We ran rev-vdW-DF2//r²SCAN+rVV10 on the reaction [C3H7O]* + HfCl4 → Cl* + [C3H7O]HfCl3 at a full inhibitor layer of isopropanol (bound by iPrOH → C3H7O* + ½ H2; 4.0 per nm²) on bare W(110) slab (in-plane cell area 1.48 nm²) (remark: not checked against measurements) and found that its energy of the adsorbed products relative to the separated reactants is -0.90 eV. When the reaction Ru(cymene)(chd) → C16H21Ru* + H* (by C-H scission; Ru(cymene)(chd) = (1,3-cyclohexadiene)(p-cymene)ruthenium) at a full inhibitor layer of bis(dimethylamino)dimethylsilane (bound by SiMe2(NMe2)2 → SiC6H17N2* + ½ H2; 1.9 per nm²), less one molecule per cell, on bare Ru(0001) slab (in-plane cell area 1.57 nm²) is calculated with r²SCAN+rVV10 (remark: not checked against measurements; a spectator ligand has slipped on or left its metal), the energy of the adsorbed products relative to the separated reactants is -1.72 eV.